Q: What does hybrid DFT (HSE06) give for MnP-type ZrTe (Pnma) (r2SCAN structure, axes b < c < a)?
A: The mean Fermi velocity is 3.65 ×10⁵ m/s.